Computed values

formula	symmetry	method	result
RbAg₃TeSe	No. 12	r2SCAN+rVV10	Rb 4p orbital occupancy per atom 6.0; occupied Rb 4p band center relative to the valence band maximum -11.59 eV; Ag 4d orbital occupancy per atom 9.9; occupied Ag 4d band center relative to the valence band maximum -4.29 eV; Te 5s orbital occupancy per atom 1.8; occupied Te 5s band center relative to the valence band maximum -11.21 eV
Sr₃Pt₇Au₂	No. 166	DFT-r2SCAN	Pt 5d orbital occupancy per atom 9.2; EF-referenced center of mass of the occupied Pt 5d partial DOS -3.02 eV; Au 5d orbital occupancy per atom 9.7; EF-referenced center of mass of the occupied Au 5d partial DOS -4.54 eV
NbIr2Cu	I4/mmm	DFT-r2SCAN	Nb 4d orbital occupancy per atom 4.2; EF-referenced center of mass of the occupied Nb 4d partial DOS -3.29 eV; Ir 5d orbital occupancy per atom 8.0; EF-referenced center of mass of the occupied Ir 5d partial DOS -3.02 eV; Cu 3d orbital occupancy per atom 9.7; EF-referenced center of mass of the occupied Cu 3d partial DOS -2.92 eV
La₂MgGa₃Al₄	No. 115	DFT-r2SCAN	La 5d orbital occupancy per atom 2.3; EF-referenced center of mass of the occupied La 5d partial DOS -2.38 eV; La 4f orbital occupancy per atom 0.2; EF-referenced center of mass of the occupied La 4f partial DOS -1.47 eV; Ga 4s orbital occupancy per atom 1.0; EF-referenced center of mass of the occupied Ga 4s partial DOS -7.21 eV
Hg₂PaF₇	No. 9	r2SCAN+rVV10	Hg 5d orbital occupancy per atom 9.9; occupied Hg 5d band center relative to the valence band maximum -4.65 eV; Pa 6d orbital occupancy per atom 1.3; occupied Pa 6d band center relative to the valence band maximum -4.75 eV; Pa 5f orbital occupancy per atom 1.3; occupied Pa 5f band center relative to the valence band maximum -3.62 eV
Sr₂AgSn₈	No. 123	DFT-r2SCAN	Ag 4d orbital occupancy per atom 9.7; EF-referenced center of mass of the occupied Ag 4d partial DOS -5.60 eV; Sn 5s orbital occupancy per atom 1.7; EF-referenced center of mass of the occupied Sn 5s partial DOS -6.95 eV; Sn 5p orbital occupancy per atom 2.6; EF-referenced center of mass of the occupied Sn 5p partial DOS -2.76 eV
Mg2RhSn2	C2/m	DFT-r2SCAN	Rh 4d orbital occupancy per atom 8.7; EF-referenced center of mass of the occupied Rh 4d partial DOS -2.50 eV; Sn 5s orbital occupancy per atom 1.6; EF-referenced center of mass of the occupied Sn 5s partial DOS -7.61 eV; Sn 5p orbital occupancy per atom 3.2; EF-referenced center of mass of the occupied Sn 5p partial DOS -3.00 eV
Y₆Sb₅Se	No. 12	r2SCAN+rVV10	Y 4d orbital occupancy per atom 2.0; Sb 5s orbital occupancy per atom 1.5; EF-referenced center of mass of the occupied Sb 5s partial DOS -9.62 eV; Sb 5p orbital occupancy per atom 3.9; EF-referenced center of mass of the occupied Sb 5p partial DOS -2.74 eV; Se 4p orbital occupancy per atom 4.7